Y2Se3 (space group R-3m, No. 166), 2D sheet, 1 layer by HSE03 → theoretical lowest direct bandgap 3.155 eV
Ti5C2N3 (space group C2/m, No. 12) by r²SCAN → E_f -1.62 eV atom⁻¹
Hf3TiS8 (space group P2/m), neutral Hf vacancy (site 3 of 3), 24-atom cell by PBE+D3(BJ) (remark: doubtful: the moment doesn't fit the electron count, so bands are partly filled on this k-mesh) → total magnetization of the cell 1.259 Bohr magnetons, max. atomic spin moment m_s 0.140 Bohr magnetons
NiPd2IrGe2 (space group P21/m, No. 11), neutral Ni antisite on the Ge site (next to 3 Ir, 1 Ni and 5 Pd), 24-atom cell, from the pure elements by MACE-MPA-0 (machine-learned potential) → defect formation energy 1.74 eV